Simulation summary

Formula  Symmetry  Functional  Result
magnesium chromium oxide MgCrO$_3$  P-1  r2SCAN+U  energy above hull 68 meV/atom; density 4.21 g/cm³
C$_{20}$H$_{22}$AuF$_6$N$_2$O$_6$Sb  P-1  r2SCAN+rVV10  mean Bader basin volume (N) 17.6 Å³; mean Bader basin volume (H) 6.1 Å³; mean Bader basin volume (Au) 26.3 Å³; mean Bader basin volume (Sb) 8.2 Å³; mean Bader basin volume (C) 9.4 Å³; mean Bader basin volume (O) 14.5 Å³
C12H14Cl2N2  Pnnm  r2SCAN+rVV10 shifted to the HSE06 gap  refractive index at long wavelengths 1.83; electronic permittivity 3.36; refractive index at 589 nm 1.92; birefringence at long wavelengths 0.195; birefringence at 589 nm 0.236; Abbe number 9.9
C13H6O4S5  Cm  r2SCAN+rVV10  shear modulus 5.8 GPa; Young's modulus 15.0 GPa; Poisson ratio 0.30; density 1.77 g/cm³; hydrostatic bulk modulus 11.7 GPa; universal anisotropy index 5.3
intermetallic Mg$_2$RhPt$_9$  P4/mmm  r²SCAN  electrons per atom (filled shells, Rh 4d) 8.2; band centre from the Fermi level (filled shells, Rh 4d) -2.77 eV; electrons per atom (filled shells, Pt 5d) 9.0; band centre from the Fermi level (filled shells, Pt 5d) -3.44 eV
yttrium nickel iridium silicide YNiIrSi$_2$  I-4m2  r²SCAN  log moment slope with log volume 3.18; hydrostatic bulk modulus 159 GPa
sodium cobalt sulfide Na$_6$CoS$_4$  P6$_3$mc  r²SCAN  gap slope with pressure -11.7 meV/GPa; calculated gap slope with log volume 0.40 eV; calculated least direct gap slope with log volume 0.40 eV; log moment slope with log volume 0.02; hydrostatic bulk modulus 34.5 GPa
intermetallic Mo$_3$Fe$_8$Ir  P3m1  r²SCAN  sizes of spin moments (with spin-orbit coupling, Ir) 0.39 μB; net spin moment (with spin-orbit coupling) 20.40 μB per formula unit
HfAgAu2  Pmmn  r²SCAN  mean Bader charge (Hf) 1.90 e; mean Bader charge (Ag) -0.13 e; mean Bader charge (Au) -0.89 e
strontium palladium copper silicide SrPdCu$_2$Si  Imm2  r²SCAN  nearest neighbours (Cu–Si) 2.38 Å; nearest neighbours (Pd–Si) 2.41 Å; nearest neighbours (Sr–Cu) 3.17 Å
FeRu4Zn2Ge  P4/mmm  r²SCAN  field gradient Vzz (Fe) 0.46 ×10²¹ V/m²; field gradient's asymmetry (Fe) 0.64; field gradient Vzz (Ru) 1.58 ×10²¹ V/m²; field gradient's asymmetry (Ru) 0.33; quadrupole coupling size (Ru) 17.5 MHz; highest NQR line (Ru) 5.15 MHz
thallium calcium manganese chloride TlCaMnCl$_5$  C2/c  HSE06  sizes of the largest moments within atomic spheres (Mn) 4.36 μB
hexagonal antiperovskite Ba3SbN  P63/mmc  r2SCAN+rVV10  energy above hull 0.0 meV/atom; cohesive energy 3.99 eV/atom; density 5.59 g/cm³; formation energy with spin-orbit coupling -1.133 eV/atom
intermetallic CaY$_3$Al$_8$  R3m  r²SCAN  nearest neighbours (Al–Al) 2.76 Å; nearest neighbours (Y–Al) 3.24 Å; nearest neighbours (Ca–Al) 3.27 Å
Ti$_2$AsN  R3m  r²SCAN  field gradient Vzz (As) -7.35 ×10²¹ V/m²; field gradient's asymmetry (As) 0.00; quadrupole coupling size (As) 55.2 MHz; highest NQR line (As) 27.6 MHz; field gradient Vzz (N) -0.52 ×10²¹ V/m²; field gradient's asymmetry (N) 0.00
Sc3IrAl3Ge2  P-62m  r²SCAN  interband ε2 (3 eV) 18; interband ε2 (5 eV) 10